Calculated properties

1. Ga5H9 in I4mm: HSEsol calculated lowest direct band-gap energy E_dir 3.434 eV, median of the energy distribution of optical transitions 6.333 eV
2. BaRu2BiP in I4mm: HSE12s density of electronic states g(E) within roughly 0.2 eV on either side of the Fermi level 0.358 states/eV per atom, Voigt–Reuss–Hill shear modulus 34.00 GPa, Young's modulus (Voigt–Reuss–Hill average) 87.90 GPa, C11 137.9 GPa, C12 78.15 GPa, C13 55.45 GPa